DFT results

With ωB97M-V/SMD//B3LYP-D4, we obtain for neutral aqueous hydrolysis of Si(OH)₃–OSi(OH)₃ (a cluster mimicking SiO₂) at the Si–O bond (associative reaction in pure water with 4 more waters included explicitly) (remark: this method missed its lab check; in ωB97M-V/SMD it lies below a neighboring minimum, so is no barrier from that side) a G(TS1) − ΣG(isolated reactants) at 25 °C (Si–O bond formation and 2 H transfers) of 74.4 kJ/mol and a ΔG‡ of the second TS (Si–O scission with H transfer, 25 °C) measured from the separated reactants of 73.2 kJ/mol.